{"compound": "O dangling bond (backed by one Si) near the interface of SiO2 on 3C-SiC(001)", "system": "3.6 Å from interface 1 on the amorphous SiO2 side", "method": "TASK", "remark": "one site in one model; shallow levels aren't counted; its depth differs with its charge", "stable charge with the Fermi level at the VBM of 3C-SiC [e]": 0.00, "stable charge with the Fermi level at the CBM of 3C-SiC [e]": -1}